DFT results

SrMg2Pt in Cmcm, orthorhombic by r2SCAN → phonon energy at 50% accumulation of the 77 K electrical resistivity 9.0 meV
Ca2Cu2Ga in Immm by r2SCAN → phonon energy at 50% accumulation of the 77 K electrical resistivity 12 meV
TiGe2 in Cmcm, orthorhombic by r2SCAN → phonon energy at 50% accumulation of the 77 K electrical resistivity 19 meV
Tb2PtAl6Si4 in R-3m, rhombohedral by r2SCAN → phonon energy at 50% accumulation of the 77 K electrical resistivity 13 meV